We ran GW (G₀W₀@PBE) on ordered Sc0.5Ga0.5N [R-3m] and found that its theoretical smallest direct gap is 3.707 eV.

We ran PET-MAD-S 1.6 (machine-learned potential) on AgCuIn2 [Pmm2] (remark: without LO-TO splitting) and found that its top optical phonon is 173 cm⁻¹.

When delta′-NbN (under biaxial strain of +0.5% in the (0001) plane) is calculated with PET-OMat-S (machine-learned potential), the lowest optical phonon at the zone centre (negative if imaginary) is 179.3 cm⁻¹.

We ran MACE-MPA-0 (machine-learned potential) on MnCoNi6 [C2/m] (remark: without LO-TO splitting) and found that its top optical phonon is 247 cm⁻¹.

We ran MACE-MPA-0 (machine-learned potential) on Si5C4Ge [P3m1] (at 4 GPa) (remark: doubtful: it relaxed to a cell whose proportions differ from the given one's by over 8%) and found that its volume is 11.8 Å³ per atom.

We ran GFN1-xTB (tight binding) on ordered Ga0.875Al0.125N [P3m1] (under biaxial strain of -2% in the (0001) plane) and found that its volume is 12.5 Å³ per atom.

When HfSiC2 [P63mc] is calculated with WC, the mean electron mass is 0.30 electron masses.

We ran mBJ on YPb2NbO6 [P4/mmm] (lattice parameters set to ScPb2NbO6 values) (remark: doubtful) and found that its mean electron mass is 0.56 electron masses.

When NbWTe4 [P-6m2] (uniaxial strain ε = -0.5% along [1-100]) is calculated with PBE, the density of states within about 0.2 eV of the Fermi level is 0.549 states/eV per atom.

We ran PBE on TiVO4 [Pmmm] (-0.5% biaxial strain in the (001) plane) and found that its volume is 10.3 Å³ per atom.

We ran rev-vdW-DF2 on TaWSe2Te2 [P-6m2] (at 6 GPa) and found that its volume is 21.3 Å³ per atom.

We ran LDA on AgCu5Sn2 [Pm] (uniaxial strain ε = +1.5% along [100]) and found that its longest distance from Ag to its first shell of neighbours is 2.976 Å and its mean transverse strain is -0.553 %.